DFT (PBEsol) gives the (110) facet of AlCoRhTi (P4mm, no. 99) (8.5 Å slab) (remark: doubtful) a density of states within about 0.2 eV of the Fermi level of 0.351 states/eV per atom.

DFT (PBEsol) predicts that TiZrHfN3 (P3m1, no. 156) has a density of states within about 0.2 eV of the Fermi level of 0.338 states/eV per atom, a shear modulus (Hill average) of 171.5 GPa, a Young's modulus (Hill average) of 426.3 GPa, an elastic constant C11 of 490.5 GPa, an elastic constant C12 of 144.3 GPa and an elastic constant C13 of 189.7 GPa.

DFT (PBEsol) gives the (100) facet of Pt2GeSi (Pmn21, no. 31) (5.4 Å slab) a density of states within about 0.2 eV of the Fermi level of 0.451 states/eV per atom.

vdW-DF predicts that the (11-20) facet of Co2NiSiGe (P-6m2, no. 187) (7.6 Å slab) has a density of states within about 0.2 eV of the Fermi level of 1.086 states/eV per atom.

DFT (PBEsol) gives the (110) surface of VNbC2 (P4/mmm) (6.5 Å film) a density of states within about 0.2 eV of the Fermi level of 0.637 states/eV per atom.

DFT-LDA predicts that the (110) facet of CdAg (Pm-3m, no. 221) (9.4 Å slab) has a density of states within about 0.2 eV of the Fermi level of 0.336 states/eV per atom.

DFT (PBEsol) gives the (001) facet of FeB-type HfSi (Pnma, no. 62) (7.8 Å slab) a density of states within about 0.2 eV of the Fermi level of 0.779 states/eV per atom.

DFT (PBE) gives LiPdAgIn (F-43m) a density of states within about 0.2 eV of the Fermi level of 0.326 states/eV per atom and a mean Fermi velocity of 10.65 10⁵ m/s.

DFT (r2SCAN) gives the (010) facet of MoPAs (Cmc21, no. 36) (17.3 Å slab) a density of states within about 0.2 eV of the Fermi level of 0.263 states/eV per atom.

AM05 gives the (001) facet of PtCo (Pmma, no. 51) (4.6 Å slab) a density of states within about 0.2 eV of the Fermi level of 1.230 states/eV per atom, a spin polarisation near the Fermi level of -68.47 % and a largest spin moment on one atom of 1.994 μB.

DFT (PBE) predicts that a (100) thin film of FeMnB2 (film thickness ~7 Å, plane indexed on the ordered lattice, Os replacing the outermost Fe atoms) has a density of states within about 0.2 eV of the Fermi level of 0.427 states/eV per atom, a spin polarisation near the Fermi level of -50.88 % and a largest spin moment on one atom of 3.148 μB.

r2SCAN+D3(BJ) predicts that a sheet of NbSnS4 (P2/m) (2 layers) has a density of states within about 0.2 eV of the Fermi level of 0.423 states/eV per atom.